With GGA-PBEsol, we obtain for tetragonal NiPd2Sn (P4/mmm) an incompressibility of 181 GPa.
With GGA-PBEsol, we obtain for orthorhombic BaMgSi (Pnma) an incompressibility of 38 GPa.
With PET-OMat-S+D3(BJ) (machine-learned potential), we obtain for trigonal Sn3PtS6Se2 (P3m1) an incompressibility of 40 GPa.
Calculations on cubic ZrIrZnIn (F-43m) with GGA-PBEsol yield an incompressibility of 159 GPa.
With GGA-PBEsol, we obtain for rhombohedral BaCuZnIn (R3m) an incompressibility of 45 GPa.
With optPBE-vdW, we obtain for monoclinic Bi2TaNbO8 (P2) an incompressibility of 111 GPa.
With GGA-PBEsol, we obtain for orthorhombic HgMg3S2Se2 (Pmm2) an incompressibility of 53 GPa.
Calculations on cubic V2MoCr (F-43m) with GGA-PBEsol yield an incompressibility of 239 GPa.
With vdW-DF2, we obtain for Ba2AuP (Fm-3m) an incompressibility of 36 GPa.
Calculations on tetragonal Ni6SiSb (P4/mmm) with HSE06 yield an incompressibility of 207 GPa.
Calculations on monoclinic V4CN3 (P2/m) with GGA-PBEsol yield an incompressibility of 344 GPa.
Calculations on orthorhombic ordered YIn1.5Al1.5 (Pmmm) with HSE06 yield an incompressibility of 66 GPa.
With GGA-PBEsol, we obtain for TiPt5 (Cmmm) an incompressibility of 270 GPa.
With r²SCAN, we obtain for orthorhombic Sr2Au4ZnGaIn2 (C222) an incompressibility of 70 GPa.
Calculations on orthorhombic ScY2N3 (Immm) with GGA-PBEsol yield an incompressibility of 181 GPa.
Calculations on rhombohedral ordered PbS0.5Se0.5 (R-3m) with r²SCAN yield an incompressibility of 55 GPa.
With GGA-PBEsol, we obtain for In5NP4 (R3m) an incompressibility of 72 GPa.
Calculations on orthorhombic Ti3HfC3N (Amm2) with GGA-PBEsol yield an incompressibility of 267 GPa.
Calculations on trigonal PtAuNi2Si2 (P3m1) with PET-OMat-S (machine-learned potential) yield an incompressibility of 138 GPa.
With rVV10, we obtain for trigonal Zr2TiSe3Te3 (P3m1) an incompressibility of 32 GPa.
Calculations on cubic SrCaPtZn (F-43m) with GGA-PBEsol yield an incompressibility of 50 GPa.
Calculations on Sn3Pb (Pm-3m) with GGA-PBEsol yield an incompressibility of 54 GPa.
With GGA-PBEsol, we obtain for orthorhombic Ba4PBr5 (Immm) an incompressibility of 22 GPa.
With PET-OMAD-S (machine-learned potential), we obtain for stannite-type Cu2ZnSnSe4 an incompressibility of 63 GPa.